Computed values

With DFT-PBEsol, we obtain for BaSrZnP₂ (No. 36) a CBM effective mass of 0.33 m_0.

Calculations on LuInNb₂O₈ (No. 8) with WC yield a CBM effective mass of 1.35 m_0.

Calculations on NaAgAl₂S₄ (No. 82) with DFT-PBEsol yield a CBM effective mass of 0.24 m_0.

Calculations on ordered Cd₀.₅Zn₀.₅SnO₃ (No. 146) with BEEF-vdW yield a CBM effective mass of 0.17 m_0.

Calculations on ordered Mg₀.₂₅Zn₀.₂₅Cd₀.₅Se (No. 8) with DFT-PBEsol yield a CBM effective mass of 0.10 m_0.

With HISS, we obtain for ZnTiO3 (Cmc21) (remark: doubtful) a CBM effective mass of 2.34 m_0.

Calculations on ZrTiSe4Br4 (C2) with rVV10 yield a CBM effective mass of 1.06 m_0.

With DFT-r2SCAN, we obtain for CsK2Cu3As2 (R-3m) a CBM effective mass of 0.35 m_0.

Calculations on Cs₂H₂FI₃ (No. 42) with vdW-DF3-opt2 yield a CBM effective mass of 0.37 m_0.

With DFT-r2SCAN, we obtain for K₂HSCl (No. 11) a CBM effective mass of 0.45 m_0.

Calculations on Sc₃In₂GaN₆ (No. 164) with DFT-PBEsol yield a CBM effective mass of 0.63 m_0.

Calculations on SnTl2Se2O8 (R-3m) with DFT-PBEsol yield a CBM effective mass of 0.59 m_0.

With DFT-PBEsol, we obtain for AuInS₂ (No. 166) a CBM effective mass of 0.19 m_0.

With HLE16, we obtain for Mg₂SiGeP₃Bi (No. 1) a CBM effective mass of 0.19 m_0.

With optB86b-vdW, we obtain for SrMg₃SnN₄ (No. 8) a CBM effective mass of 0.18 m_0.

Calculations on Cs₂ThAu₂Se₄ (No. 12) with DFT-r2SCAN yield a CBM effective mass of 0.30 m_0.

With r2SCAN+D3(BJ), we obtain for ordered Mg₀.₂Hg₀.₂Zn₀.₆Te (No. 160) a CBM effective mass of 0.09 m_0.

Calculations on In₂GaAl₃P₆ (No. 21) with BEEF-vdW yield a CBM effective mass of 0.38 m_0.

With DFT-HSE06, we obtain for Sr₂PdH₄ (No. 139) a CBM effective mass of 0.41 m_0.

Calculations on Bi3O4Br (P4/mmm) with DFT (LDA) yield a CBM effective mass of 0.24 m_0.

With DFT-HSE06, we obtain for Ag₃AuC₄N₄S₄ (No. 6) a CBM effective mass of 0.66 m_0.

With DFT (LDA), we obtain for RbKAuSb (Ama2) a CBM effective mass of 0.39 m_0.

Calculations on Rb2CdI3Cl (Immm) with DFT-r2SCAN yield a CBM effective mass of 0.45 m_0.

With DFT-r2SCAN, we obtain for Cs₂Rb₃KAt₆ (No. 8) a CBM effective mass of 0.30 m_0.

With DFT-PBEsol, we obtain for Na₂InSbIBr₅ (No. 1) (remark: doubtful) a CBM effective mass of 0.59 m_0.

Calculations on BaLaCuS2Se (Cmcm) with DFT-r2SCAN yield a CBM effective mass of 0.71 m_0.

Calculations on Li₃NbSe₂Te₂ (No. 35) with DFT-HSE06 yield a CBM effective mass of 1.37 m_0.

Calculations on POCl (No. 129) with BLYP+D3 yield a CBM effective mass of 0.30 m_0.

With DFT-r2SCAN, we obtain for SiPtO₄ (No. 109) a CBM effective mass of 0.55 m_0.

Calculations on ScTeBr (No. 12) with DFT (LDA) yield a CBM effective mass of 0.96 m_0.

With vdW-DF-C09, we obtain for Cd4S2SeTe (I-42m) a CBM effective mass of 0.08 m_0.

With DFT-r2SCAN, we obtain for LuAuO₂ (No. 194) a CBM effective mass of 0.61 m_0.